* amorphous InGaZnO4 of low density (5.53 g/cm³), O atom (bonded to 2 Ga and 1 Zn; to 1 In, 2 Ga and 1 Zn without the defect; 3.92 Å from the defect) at an O vacancy holding one H (charge -1; as H on metal; the missing O was bonded to 2 In and 1 Zn; nearest metals Zn at 1.7 Å, In at 1.7 Å, In at 2.3 Å, Zn at 3.2 Å and In at 3.3 Å): HSE06 on r²SCAN geometries (remark: such values missed their lab check; a learned potential made the glass; metals trap two of the electrons, and in HSE06 such forms are almost never as stable as charge +1; the sign means little, as η is near 1) quadrupole coupling C_Q of ¹⁷O 2.72 MHz